Compound; Case; Method; Remark; Quadrupole coupling C_Q of ⁶⁷Zn [MHz]; Field-gradient asymmetry η
a-InGaZnO4; "Zn atom (bonded to 4 O; 3.91 Å from the defect) at an O vacancy holding one H (charge +1; as H on metal; the missing O was bonded to 1 In, 1 Ga and 1 Zn; nearest metals In at 1.9 Å, Ga at 2.3 Å, Zn at 2.4 Å, In at 2.8 Å and In at 3.4 Å)"; r²SCAN; "such values missed their lab check; a learned potential made the glass"; -14.6; 0.81